{"compound": "monoclinic AlInO8V2", "space_group": "#12", "method": "revTPSS", "remark": "doubtful: it includes the strain energy of another functional's geometry", "energy of mixing from InVO4 and AlVO4 in the Cmcm structure [meV/atom]": -4.954}